Calculated properties

Ru substituting for Si at the coincidence interface of C54 TiSi2(001) with bcc Ta(110), one solute atom per 1.18 nm², matched at 6:15 surface cells, rotated by 10.7°, Ta strained by 1.6% and 0.2%, with a the shortest axis and c the longest | r2SCAN meta-GGA (remark: not checked against measurements; an idealized interface, with no sites tried inside the Ta; the conductor would break within itself first) | free-surface segregation energy from a substitutional site in bulk TiSi2 (negative if bound) (solute on the Ta fracture surface): -1.36 eV